Cd2Mg3O5 [#71]; PET-OMat-S (machine-learned potential); V/N 11.3 Å3/atom
R8 Si [R-3], Ge substituting for Si (site 2 of 2), 1 in 32; r²SCAN (remark: doubtful); substitutional energy 0.22 eV
SnSi5C6 [#8]; r²SCAN; calculated widest band gap in the vicinity of the Fermi level 2.328 eV; calculated gap between the highest occupied and lowest unoccupied levels 2.328 eV
C15 ZrMo2 [Fd-3m], Ta substituting for Zr, 1 in 8; vdW-DF-cx (remark: doubtful: it includes the strain energy of another functional's geometry); substitutional energy 0.55 eV
Al8As2PN5 [C222], far pair; SCAN (remark: doubtful: it includes the strain energy of another functional's geometry); energy of the pair relative to the two isolated defects 0.498 eV
Ag5PS4I2 [#38]; GGA-PBEsol; a 7.433 Å; lattice parameter b 11.21 Å; c-axis length 6.619 Å; density 5.736 g/cm^3; mean nearest-neighbour distance 2.365 Å; mean I–neighbor distance (5 nearest neighbors) 2.954 Å
wurtzite ZnO [P63mc], (10-10) surface, 14.2 Å film; r2SCANh+D4; calculated E_gap 2.04 eV; vs lab value: bulk ZnO (P63mc): band gap = 3.2 eV (bulk)
InSc2GaO6 [#146]; GGA-PBEsol; electron band mass 0.42 m_0